Simulation summary

When a sodium atom occupying a germanium lattice site (Na_Ge) in rutile germanium oxide is calculated with DD-RSH-CAM, the nearest-neighbour distance dNN of Na (neighbour: O), charge -1 is 2.07 Å, the distance of the Na atom from the lattice site, charge -1 is 0.00 Å, the nearest-neighbour distance dNN of Na (neighbour: O), charge -2 is 2.06 Å, the distance of the Na atom from the lattice site, charge -2 is 0.04 Å, the nearest-neighbour distance dNN of Na (neighbour: O), charge -3 is 2.08 Å and the distance of the Na atom from the lattice site, charge -3 is 0.00 Å.